compound	symmetry	case	functional	work function φ [eV]
CoPd	-	film, in (0001) orientation,, ≈8-Å-thick layer, film plane {111} in the underlying cubic frame	DFT-PBEsol	5.06
Ti3C2O(010)	C2/m, no. 12	thickness t = 13.6 Å	DFT-PBEsol	3.22
Sc3RuAg2(110)	P4/mmm, no. 123	thickness t = 6.9 Å	AM05	3.16
Sc6ZnSe5(010)	C2/m, no. 12	thickness t = 5.7 Å	HISS	2.99